We ran r2SCAN on Th2ScB6C3 (P6/mmm) and found that its ε$_{1}$ at 633 nm is 1.2 and its imaginary part of the relative permittivity at 633 nm is 11.
We ran r2SCAN on CaZrB$_{4}$ (P6/mmm) and found that its ε$_{1}$ at 633 nm is 6.8 and its imaginary part of the relative permittivity at 633 nm is 8.7.
We ran r2SCAN on Hf$_{2}$MnFe (P4/mmm) and found that its ε$_{1}$ at 633 nm is 1.4 and its imaginary part of the relative permittivity at 633 nm is 9.1.
We ran r2SCAN on LaScMgGa (F$\bar{4}$3m) and found that its ε$_{1}$ at 633 nm is -0.01 and its imaginary part of the relative permittivity at 633 nm is 27.
We ran r2SCAN on Sr$_{4}$AlGe$_{3}$ (Pmm2) and found that its ε$_{1}$ at 633 nm is 9.9 and its imaginary part of the relative permittivity at 633 nm is 10.
When Pd$_{9}$Ag$_{2}$Sb (P4/mmm) is calculated with r2SCAN, the ε$_{1}$ at 633 nm is -9.8 and the imaginary part of the relative permittivity at 633 nm is 18.
We ran r2SCAN on NbMnNi6 (P4/mmm) and found that its ε$_{1}$ at 633 nm is 1.3 and its imaginary part of the relative permittivity at 633 nm is 35.
When hP6-tungsten diboride is calculated with r2SCAN, the ε$_{1}$ at 633 nm is 9.7 and the imaginary part of the relative permittivity at 633 nm is 29.
We ran r2SCAN on La2YGaO (P4/mmm) and found that its ε$_{1}$ at 633 nm is -8.7 and its imaginary part of the relative permittivity at 633 nm is 19.
When Mg$_{2}$Pd$_{3}$Ga (Cmmm) is calculated with r2SCAN, the ε$_{1}$ at 633 nm is -8.2 and the imaginary part of the relative permittivity at 633 nm is 5.7.
We ran r2SCAN on CaRuRh$_{2}$Ga$_{4}$ (R$\bar{3}$m) and found that its ε$_{1}$ at 633 nm is 2.8 and its imaginary part of the relative permittivity at 633 nm is 18.
We ran r2SCAN+rVV10 on Sr$_{3}$Y$_{4}$S$_{8}$ (C2/m) and found that its ε$_{1}$ at 633 nm is 2.1 and its imaginary part of the relative permittivity at 633 nm is 0.69.
When Sc$_{5}$Pd$_{6}$Cu (Immm) is calculated with r2SCAN, the ε$_{1}$ at 633 nm is -3.1 and the imaginary part of the relative permittivity at 633 nm is 6.4.
When Zr$_{4}$PtZn (I422) is calculated with r2SCAN, the ε$_{1}$ at 633 nm is -8.4 and the imaginary part of the relative permittivity at 633 nm is 19.
We ran r2SCAN on KIrIn$_{3}$ (Pm$\bar{3}$m) and found that its ε$_{1}$ at 633 nm is 16 and its imaginary part of the relative permittivity at 633 nm is 13.
We ran r2SCAN on Mg$_{6}$HgCd$_{2}$ (P$\bar{6}$2m) and found that its ε$_{1}$ at 633 nm is -34 and its imaginary part of the relative permittivity at 633 nm is 22.